DFT results

formula  space group  theory  result
CoFeO3  R3c  SevenNet-0 (machine-learned potential)  shear modulus (Hill average) 47.66 GPa; Young's modulus (Hill average) 123.9 GPa; elastic constant C11 167.4 GPa; elastic constant C12 77.82 GPa; elastic constant C13 64.69 GPa; elastic constant C33 179.0 GPa
Cu2GeSiAs4  I-42m  PET-MAD-S 1.6 (machine-learned potential)  shear modulus (Hill average) 33.27 GPa; Young's modulus (Hill average) 87.13 GPa; elastic constant C11 98.60 GPa; elastic constant C12 58.25 GPa; elastic constant C13 63.02 GPa; elastic constant C33 126.3 GPa
Na2CdGeS4  I-4  PBEsol  shear modulus (Hill average) 8.67 GPa; Young's modulus (Hill average) 23.76 GPa; elastic constant C11 59.82 GPa; elastic constant C12 27.24 GPa; elastic constant C13 30.39 GPa
Sr2Ag2PAs  P-6m2  PET-OMat-S (machine-learned potential)  shear modulus (Hill average) 31.95 GPa; Young's modulus (Hill average) 79.75 GPa; elastic constant C11 119.5 GPa; elastic constant C12 46.27 GPa; elastic constant C13 23.60 GPa; elastic constant C33 71.88 GPa
Sr2SnS3  C2/c  PET-OMAD-S (machine-learned potential)  shear modulus (Hill average) 27.17 GPa; Young's modulus (Hill average) 68.81 GPa; Poisson's ratio (Hill average) 0.266; longitudinal speed of sound in a polycrystal 4.532 km/s; transverse speed of sound in a polycrystal 2.557 km/s; elastic Debye temperature 285.9 K
Cd4HgSeTe4  Imm2  PET-OMAD-S (machine-learned potential)  shear modulus (Hill average) 13.48 GPa; Young's modulus (Hill average) 36.47 GPa; Poisson's ratio (Hill average) 0.353; longitudinal speed of sound in a polycrystal 3.086 km/s; transverse speed of sound in a polycrystal 1.472 km/s; elastic Debye temperature 153.5 K
InGa4P5  Imm2  PET-MAD-S 1.6+D3(BJ) (machine-learned potential)  shear modulus (Hill average) 45.71 GPa; Young's modulus (Hill average) 114.7 GPa; highest zone-centre vibration of the computed cell 380.8 cm⁻¹; Poisson's ratio (Hill average) 0.254; Vickers hardness (empirical estimate) 6.902 GPa; longitudinal speed of sound in a polycrystal 5.646 km/s
In5GaAs3P3  P3m1  PET-MAD-S 1.6 (machine-learned potential)  shear modulus (Hill average) 29.20 GPa; Young's modulus (Hill average) 75.52 GPa; elastic constant C11 104.8 GPa; elastic constant C12 41.50 GPa; elastic constant C13 34.63 GPa; elastic constant C33 117.1 GPa
AlGa4N3O3  Pmm2  PBEsol  shear modulus (Hill average) 47.88 GPa; Young's modulus (Hill average) 126.1 GPa; highest zone-centre vibration of the computed cell 836.4 cm⁻¹; energy of mixing from Al5N3O3 and Ga5N3O3 in the Pmm2 structure 38.48 meV/atom; Poisson's ratio (Hill average) 0.317; longitudinal speed of sound in a polycrystal 6.016 km/s
Ge6STe5  P-3m1  MACE-MPA-0 (machine-learned potential)  shear modulus (Hill average) 31.42 GPa; Young's modulus (Hill average) 78.24 GPa; elastic constant C11 90.98 GPa; elastic constant C12 25.76 GPa; elastic constant C13 38.74 GPa; elastic constant C33 72.07 GPa
zinc aluminum selenide (ZnAl2Se4)  I-4  PET-OMAD-S (machine-learned potential)  shear modulus (Hill average) 26.74 GPa; Young's modulus (Hill average) 65.97 GPa; elastic constant C11 61.15 GPa; elastic constant C12 27.71 GPa; elastic constant C13 31.50 GPa; elastic constant C33 69.01 GPa
CdAlSbTe  R3m  PET-OMAD-S (machine-learned potential)  shear modulus (Hill average) 21.37 GPa; Young's modulus (Hill average) 55.20 GPa; elastic constant C11 74.78 GPa; elastic constant C12 27.03 GPa; elastic constant C13 27.11 GPa; elastic constant C33 85.34 GPa
CoNi4  Immm  MEAM (force field)  shear modulus (Hill average) 92.62 GPa; Young's modulus (Hill average) 240.2 GPa; Poisson's ratio (Hill average) 0.297; longitudinal speed of sound in a polycrystal 6.003 km/s; transverse speed of sound in a polycrystal 3.227 km/s; elastic Debye temperature 482.8 K
BaAlGaSe4  Ama2  PET-OMat-S (machine-learned potential)  shear modulus (Hill average) 14.07 GPa; Young's modulus (Hill average) 35.70 GPa; highest zone-centre vibration of the computed cell 376.2 cm⁻¹; energy of mixing from BaGa2Se4 and BaAl2Se4 in the Cccm structure 1.206 meV/atom; Poisson's ratio (Hill average) 0.269; longitudinal speed of sound in a polycrystal 3.213 km/s
HfSnO4  P21/c  r2SCAN  shear modulus (Hill average) 103.3 GPa; Young's modulus (Hill average) 268.1 GPa; Poisson's ratio (Hill average) 0.298; longitudinal speed of sound in a polycrystal 6.644 km/s; transverse speed of sound in a polycrystal 3.564 km/s
ScZrPd4Ga2  P-6m2  MACE-MPA-0 (machine-learned potential)  shear modulus (Hill average) 43.30 GPa; Young's modulus (Hill average) 116.5 GPa; elastic constant C11 194.2 GPa; elastic constant C12 104.9 GPa; elastic constant C13 81.65 GPa; elastic constant C33 205.5 GPa
CoNi7  Fm-3m  PET-OMat-S (machine-learned potential)  shear modulus (Hill average) 95.26 GPa; Young's modulus (Hill average) 245.7 GPa; elastic constant C11 272.5 GPa; elastic constant C12 155.8 GPa; elastic constant C44 132.3 GPa; Poisson's ratio (Hill average) 0.290
Ru4Al9In3  P2/m  PET-OMAD-S (machine-learned potential)  shear modulus (Hill average) 63.19 GPa; Young's modulus (Hill average) 158.9 GPa; highest zone-centre vibration of the computed cell 403.8 cm⁻¹; Poisson's ratio (Hill average) 0.257; longitudinal speed of sound in a polycrystal 5.839 km/s; transverse speed of sound in a polycrystal 3.337 km/s
NaLiCd3O4  Cm  MACE-MPA-0 (machine-learned potential)  shear modulus (Hill average) 19.11 GPa; Young's modulus (Hill average) 51.63 GPa; Poisson's ratio (Hill average) 0.351; longitudinal speed of sound in a polycrystal 3.945 km/s; transverse speed of sound in a polycrystal 1.891 km/s; elastic Debye temperature 257.3 K
CsNa2InCl6  R3  PBEsol  shear modulus (Hill average) 6.14 GPa; Young's modulus (Hill average) 16.28 GPa; elastic constant C11 24.12 GPa; elastic constant C12 11.98 GPa; elastic constant C13 9.95 GPa
Na2Zn2PAs  P-6m2  PBEsol  shear modulus (Hill average) 27.21 GPa; Young's modulus (Hill average) 66.91 GPa; elastic constant C11 141.8 GPa; elastic constant C12 49.97 GPa; elastic constant C13 12.37 GPa
Zr3HfTi2Ge2Si  Amm2  PET-OMat-S (machine-learned potential)  shear modulus (Hill average) 69.07 GPa; Young's modulus (Hill average) 174.7 GPa; highest zone-centre vibration of the computed cell 422.6 cm⁻¹; energy of mixing from Zr3Ti3Ge2Si and Zr3Hf3Ge2Si in the P-62m structure 5.462 meV/atom; Poisson's ratio (Hill average) 0.265; longitudinal speed of sound in a polycrystal 5.497 km/s
La2YScO8  Cm  MACE-MPA-0+D3(BJ) (machine-learned potential)  shear modulus (Hill average) 42.23 GPa; Young's modulus (Hill average) 115.2 GPa; highest zone-centre vibration of the computed cell 859.4 cm⁻¹; energy of mixing from LaYO4 and LaScO4 in the Cm structure 2.526 meV/atom; Poisson's ratio (Hill average) 0.364; longitudinal speed of sound in a polycrystal 6.006 km/s
Ba2P  Pnnm  HSE06  shear modulus (Hill average) 10.13 GPa; Young's modulus (Hill average) 26.67 GPa; Poisson's ratio (Hill average) 0.316; longitudinal speed of sound in a polycrystal 3.210 km/s; transverse speed of sound in a polycrystal 1.664 km/s; elastic Debye temperature 154.5 K
GaBP2  P-4m2  PBEsol  shear modulus (Hill average) 83.78 GPa; Young's modulus (Hill average) 203.1 GPa; elastic constant C11 235.2 GPa; elastic constant C12 35.05 GPa; elastic constant C13 72.95 GPa
Ba2SrZrAl2O9  P-3m1  MACE-MPA-0 (machine-learned potential)  shear modulus (Hill average) 68.41 GPa; Young's modulus (Hill average) 176.8 GPa; elastic constant C11 238.5 GPa; elastic constant C12 96.66 GPa; elastic constant C13 94.83 GPa; elastic constant C33 230.3 GPa
Zr2MoRh  P4/mmm  SevenNet-l3i5 (machine-learned potential)  shear modulus (Hill average) 21.15 GPa; Young's modulus (Hill average) 60.70 GPa; elastic constant C11 193.7 GPa; elastic constant C12 140.3 GPa; elastic constant C13 136.9 GPa; elastic constant C33 186.8 GPa
Ag2In2TeS3  C2  MACE-MPA-0 (machine-learned potential)  shear modulus (Hill average) 12.55 GPa; Young's modulus (Hill average) 34.27 GPa; Poisson's ratio (Hill average) 0.365; longitudinal speed of sound in a polycrystal 3.425 km/s; transverse speed of sound in a polycrystal 1.579 km/s; elastic Debye temperature 175.3 K
Pt2CuZn  Cmmm  PET-OMat-S (machine-learned potential)  shear modulus (Hill average) 59.05 GPa; Young's modulus (Hill average) 159.7 GPa; Poisson's ratio (Hill average) 0.352; longitudinal speed of sound in a polycrystal 4.125 km/s; transverse speed of sound in a polycrystal 1.970 km/s; elastic Debye temperature 272.6 K
FrCsBr2Cl2  P-1  r2SCAN  shear modulus (Hill average) 4.68 GPa; Young's modulus (Hill average) 12.00 GPa; highest zone-centre vibration of the computed cell 236.4 cm⁻¹; energy of mixing from FrBrCl and CsBrCl in the C2/m structure 0.932 meV/atom; Poisson's ratio (Hill average) 0.282; longitudinal speed of sound in a polycrystal 2.023 km/s
Mg3Hf3Ir3In2Ga  Imm2  PBEsol  shear modulus (Hill average) 53.33 GPa; Young's modulus (Hill average) 142.8 GPa; highest zone-centre vibration of the computed cell 321.2 cm⁻¹; energy of mixing from MgHfIrIn and MgHfIrGa in the F-43m structure 1.703 meV/atom; Poisson's ratio (Hill average) 0.339; longitudinal speed of sound in a polycrystal 4.255 km/s
Tl4InBr3I2  C2/m  PBEsol  shear modulus (Hill average) 5.77 GPa; Young's modulus (Hill average) 15.55 GPa; highest zone-centre vibration of the computed cell 96.56 cm⁻¹; energy of mixing from Tl5Br3I2 and In5Br3I2 in the C2/m structure 0.498 meV/atom; Poisson's ratio (Hill average) 0.348; longitudinal speed of sound in a polycrystal 1.972 km/s